{"formula": "clean W(110) surface", "case": "reaction C6H13F3NSi* → C3H4F3* + C3H9NSi* at a full inhibitor layer of (dimethylamino)dimethyl(3,3,3-trifluoropropyl)silane (bound by SiMe2(C2H4CF3)(NMe2) → SiC6H13NF3* + CH3*; 1.3 per nm²), 1.48 nm² surface unit cell", "xc": "transition-state theory on r²SCAN+rVV10", "remark": "this method missed its lab check on layers' densities and losses; the products may lie far above their lowest places; with estimated vibrations", "log10 of the reverse rate constant in s⁻¹ (250 °C)": 7.4}